Computed values

DFT (r2SCAN) gives FePt2Au (R-3m, rhombohedral) a Fe 3d PDOS per atom integrated over occupied states of 6.5, an occupied Fe 3d band center relative to the Fermi level of -3.54 eV, a Pt 5d PDOS per atom integrated over occupied states of 9.0, an occupied Pt 5d band center relative to the Fermi level of -3.52 eV, an Au 5d PDOS per atom integrated over occupied states of 9.7 and an occupied Au 5d band center relative to the Fermi level of -4.49 eV. DFT (r2SCAN) gives CoIr2Te6 (C2/m) a Vzz at the Co nucleus of 1.62 ×10²¹ V/m², a ηQ(Co) of 0.55, a magnitude of the Co quadrupole coupling constant of 16.4 MHz and a max. NQR freq. (Co) of 3.40 MHz. DFT (r2SCAN) gives Ir-193 Moessbauer spectrometry of ScAlIrO6 (P-31c, trigonal) a δ(Ir) relative to metallic Ir of 0.80 mm/s. DFT (r2SCAN) predicts that Dy3InC (Pm-3m, cubic) has a real dielectric function ε1(633 nm) of 11 and an Im(ε) at 633 nm of 16. r²SCAN+SOC gives Tl3BrF2 (P2_1/m, monoclinic) a magnitude of the valence-band spin splitting of 0.00 meV, a coefficient α of the SOC-induced valence-band spin splitting of 0.00 eV Å, an energy separation of the spin-split conduction bands of 0.00 meV and a conduction-band spin-splitting constant α of 0.00 eV Å. DFT (r2SCAN) gives Ag4SiSe4 (Cm, monoclinic) an Ag 4d PDOS per atom integrated over occupied states of 9.9, a mean energy of the filled silver 4d states measured from the valence band edge of -3.75 eV, a Si 3p PDOS per atom integrated over occupied states of 2.3, a Se 4p PDOS per atom integrated over occupied states of 4.7 and a mean energy of the filled selenium 4p states measured from the valence band edge of -2.92 eV. DFT (r2SCAN) predicts that La2Pd3PtZn4 (P-4m2, tetragonal) has a La 5d PDOS per atom integrated over occupied states of 2.2, an occupied La 5d band center relative to the Fermi level of -2.59 eV, a La 4f PDOS per atom integrated over occupied states of 0.2, an occupied La 4f band center relative to the Fermi level of -2.06 eV, a Pd 4d PDOS per atom integrated over occupied states of 9.5 and an occupied Pd 4d band center relative to the Fermi level of -3.29 eV. DFT (r2SCAN) gives Mg2AgGa2 (P4/mbm, tetragonal) an optical absorption per unit volume of a small spherical particle in water between 400 and 700 nm of 11 μm²/μm³ and an optical absorption per unit volume of a small spherical particle in water between 700 and 1350 nm of 3.3 μm²/μm³. r²SCAN+U predicts that V6(P3O10)(P2O7)2 (P2_1/m, monoclinic) has a volume of 12 Å^3/atom. DFT (r2SCAN) predicts that Cu2ZrSe2S (C2/m, monoclinic) has a Cu 3d PDOS per atom integrated over occupied states of 9.7, a mean energy of the filled copper 3d states measured from the valence band edge of -2.43 eV, a Zr 4d PDOS per atom integrated over occupied states of 2.8, a Se 4p PDOS per atom integrated over occupied states of 4.7, a mean energy of the filled selenium 4p states measured from the valence band edge of -3.35 eV and a S 3p PDOS per atom integrated over occupied states of 4.7. DFT (r2SCAN) gives BaMgCuAs2 (I-4m2, tetragonal) (remark: metallic, and in good metals electrons carry most of the heat) a bulk/shear modulus ratio of 2.21, a longitudinal acoustic velocity of 3.92 km s⁻¹, a transverse sound velocity of 2.08 km s⁻¹, a mean acoustic wave velocity of 2.33 km s⁻¹, a Debye temp. of 244 K and a κ_min of 0.56 W/mK. DFT (r2SCAN) gives Cu4GeP10 (R3m, rhombohedral) a volume of 18 Å^3/atom. r²SCAN+rVV10 predicts that HoErGeBr2 (P3m1, trigonal) (remark: 4f levels left out) has a calculated band gap of 0.2 eV. DFT (r2SCAN) gives CaMg2Ga2 (I4/mmm, tetragonal) (remark: elastically unstable) a calculated density of 3.36 g/cm^3. hybrid DFT (HSE06) predicts that Cs2Zn3SiP4 (C222, orthorhombic) has a calculated minimum direct energy gap of 1.27 eV and a calculated E_gap with SO coupling of 1.25 eV. DFT (r2SCAN) gives TiNbMn2 (P4/mmm, tetragonal) a worst-axis ρ0λ of 9.84 ×10⁻¹⁶ Ω m² and a spin polarization P of the electric current of -22 %. DFT (r2SCAN) gives ScNi2Sn (P6_3/mmc, hexagonal) a magnitude of the Ni quadrupole coupling constant of 6.71 MHz, a max. NQR freq. (Ni) of 3.36 MHz, a Vzz at the Sn nucleus of -11.6 ×10²¹ V/m² and a ηQ(Sn) of 0.00. DFT (r2SCAN) predicts that Ti4CuGe3 (I4/mcm, tetragonal) has a Drude plasma frequency of 2.52 eV, an rms electron group velocity at EF of 2.31 ×10⁵ m/s, a ρλ of 20.7 ×10⁻¹⁶ Ω m², an ωp,min of 2.21 eV, a maximum plasma energy ħω_p of 3.06 eV and a ρλ along the most favorable axis of 14.6 ×10⁻¹⁶ Ω m². DFT (r2SCAN) gives Ca2ZnGa (Amm2, orthorhombic) an interband imaginary permittivity ε″ at 3 eV of 6.5 and an interband imaginary permittivity ε″ at 5 eV of 4.6. r²SCAN+rVV10 gives CsKCuAs (P2_1/m, monoclinic) an electron density-of-states effective mass of 0.64 mₑ, an effective density of states in the conduction band at 300 K of 1.3e+19 cm^-3, an energy offset of the second conduction band from the first of 0.60 eV, a mh* of 1.1 mₑ, a hole density-of-states effective mass of 1.1 mₑ and a NV (300 K) of 3.1e+19 cm^-3. DFT (r2SCAN) gives CuGaAl (F-43m, cubic) a Cu–Al nearest-neighbor distance of 2.48 angstrom and a Cu–Ga nearest-neighbor distance of 2.48 angstrom. DFT (r2SCAN) gives rhombohedral AgBiSe2 (R-3m) a shear elastic modulus of 20.0 GPa, a Young's modulus of elasticity of 54.2 GPa, a negative ratio of transverse to axial strain of 0.35, a calculated density of 7.93 g/cm^3, an inverse volume compressibility of 60.8 GPa and an elastic anisotropy (universal index) of 0.29. In the lab, AgBiSe2 (P-3m1) shows a density of 7.95 g/cm³ (300 K, X-ray density). hybrid DFT (HSE06) predicts that CuIn2SbO6 (R3, rhombohedral) has a calculated minimum direct energy gap of 0.56 eV, a calculated E_gap with SO coupling of 0.46 eV and a calculated lowest direct energy gap with spin–orbit effects of 0.47 eV. r²SCAN shifted to the HSE06 gap+SOC gives BaSrHgSb2 (Cmc21) a refractive index extrapolated to infinite wavelength of 3.58, a high-frequency dielectric constant of 12.8, an index of refraction at 589 nm of 4.37, a long-wavelength birefringence of 0.220, a birefringence (λ = 589 nm) of 0.193 and a photon energy hν at the 1 per micron onset of direct absorption of 0.61 eV.